First-principles data

Calculations on triclinic K2AgAuO4 in No. 2 with HSE06 hybrid DFT (remark: doubtful: it includes the strain energy of another functional's geometry) yield an energy relative to the composition-weighted average of KAgO2 and KAuO2 in their P21/c forms of -1.234 meV per atom.